{"compound": "GaN (wurtzite), Sr content 16.7% and Ge content 16.7% of cation sites", "system": "σ = 0, single SQS configuration, Ga₃₂Sr₈Ge₈N₄₈", "method": "r²SCAN+rVV10", "mean internal parameter u": 0.3792}
{"compound": "GaN (wurtzite), Ca content 8.33% and Zr content 8.33% of cation sites", "system": "(0001) layer biaxially strained by 0%, one Ga₄₀Ca₄Zr₄N₄₈ quasirandom cell, no configurational averaging", "method": "r²SCAN+rVV10", "mean internal parameter u": 0.3818}